At the r2SCAN level, LaPd₂SnSb [P4/nmm, tetragonal] shows a states at the Fermi level of 0.37 per eV per atom.

According to r2SCAN+rVV10, Ca₂Sn₂Bi₃ [C2/m, monoclinic] has a states at the Fermi level of 0.24 per eV per atom.

According to r2SCAN, FeNi5As [P4/mmm] has a states at the Fermi level of 0.31 per eV per atom.

According to r2SCAN, FeSn₃ [Cmce, orthorhombic] has a states at the Fermi level of 0.41 per eV per atom.

At the r2SCAN level, YbPd₅Ga₂ [I4/mmm, tetragonal] shows a states at the Fermi level of 0.86 per eV per atom.

According to r2SCAN+rVV10, AgSnTe2 [R-3m] has a states at the Fermi level of 0.22 per eV per atom.

At the r2SCAN level, LaMgRh [Pnma, orthorhombic] shows a states at the Fermi level of 0.50 per eV per atom.

At the r2SCAN level, Mo₂Ni₅Ir₂ [P1̄, triclinic] shows a states at the Fermi level of 0.85 per eV per atom.

At the r2SCAN level, LaIrCuSi₂ [I4̄m2, tetragonal] shows a states at the Fermi level of 0.47 per eV per atom.

According to r2SCAN, Co₃Ni [P2₁/m, monoclinic] has a states at the Fermi level of 0.62 per eV per atom.

At the r2SCAN+rVV10 level, TaNiSe₃ [P2₁/m, monoclinic] shows a states at the Fermi level of 0.40 per eV per atom.

At the r2SCAN level, SrPt₂InGe [P2₁/m, monoclinic] shows a states at the Fermi level of 0.47 per eV per atom.